{"formula": "NdRu2B2 (neodymium ruthenium boride)", "sg": "Fddd", "xc": "r2SCAN meta-GGA", "(ρλ)_max (worst transport axis) [×10⁻¹⁶ Ω m²]": 33.8}